Co₂W₂BAs (No. 31), (1 0 0) surface plane, 5.1 Å thick
functional: PBEsol
work function: 4.8 eV

NiO (No. 225), (0 0 1) surface plane, 6.1 Å thick
functional: PBE
remark: doubtful
density of states within about 0.2 eV of the Fermi level: 0.970 states/eV per atom

ZrHf₃O₈ (No. 115), neutral Zr_Hf (site 1 of 2), 48-atom cell, chemical potentials of the pure elements
functional: PET-OMat-S (machine-learned potential)
formation energy: 0.3 eV

AlInSc₂N₄ (No. 10), neutral Sc_In, 32-atom cell, chemical potentials of the pure elements
functional: PET-OMat-S+D3(BJ) (machine-learned potential)
formation energy: -4.7 eV

WTiNaO₄ (No. 156), free-standing 2D crystal, 1L nanosheet
functional: HSE06
magnetic moment: 0.1 μB/atom

AlMoB MAB phase, (0 0 1) surface plane, 4.6 Å thick
functional: LDA
density of states within about 0.2 eV of the Fermi level: 0.669 states/eV per atom

GaIn₄As₅ (No. 8)
functional: r2SCAN+D3(BJ)
computed gap between filled and empty levels: 0.033 eV

1T-TiSe₂ (No. 164), free-standing 2D crystal, N = 2 layers
functional: LDA
cleavage energy: 0.3 J/m2